First-principles data

According to r2SCAN+rVV10, C7H7N5 (space group P21/c) has a formation energy of 0.0 eV/atom.
At the DFT (r2SCAN) level, CdHPO3 (space group R-3) shows a formation energy of -1.7 eV/atom.